First-principles data

ruthenium [P6$_3$/mmc], ordered alloy formed by replacing 1 out of every 16 Ru atoms with Os, electrically neutral P-6m2 cell of Ru$_{15}$Os, tensile test along [0001], fully relaxed apart from the imposed strain by r2SCAN → strain energy at 1% tensile strain 2.4 meV per atom, strain energy at 2.5% tensile strain 14.9 meV per atom, strain energy at 5% tensile strain 57.1 meV per atom, strain energy at 7.5% tensile strain 122.7 meV per atom, strain energy at 8.8% tensile strain 162.9 meV per atom, strain energy at 10% tensile strain 206.7 meV per atom
Pt [Fm-3m], Ag migration by the vacancy mechanism, path: the lowest for long-range travel, on Pt's site, paired with a vacancy of Pt by RPBE → migration barrier 1.08 eV
KTaO3 [Pm-3m], cubic perovskite structure, in tension along [111], other stresses relaxed by PBEsol (remark: past the first instability in r2SCAN) → true stress in tension at 45% strain 72.2 GPa, true stress in tension at 47.5% strain 72.6 GPa, true stress in tension at 50% strain 72.4 GPa, true stress in tension at 52.5% strain 72.6 GPa, true stress in tension at 55% strain 72.0 GPa, true stress in tension at 57.5% strain 71.2 GPa
hydroxylated wurtzite ZnO(0001) (5.6 bridging OH/nm²), Ga atom (in C4H10Ga; bonded to 2 C, and to 2 O of the surface) of reacted GaEt3 (split into C4H10Ga (on O) and C2H5 (on Zn)), coverage = 0.92/nm2 by r2SCAN+rVV10 (remark: the slab has an unscreened polarization field; other products may be lower) → internuclear distance of the gallium-carbon bond 1.98 angstrom, smallest r(Ga–O) to a substrate atom 1.93 angstrom, longest adsorbate–surface Ga–O bond 1.94 angstrom, height above the topmost non-hydrogen atom of the adsorbate-free surface 1.9 angstrom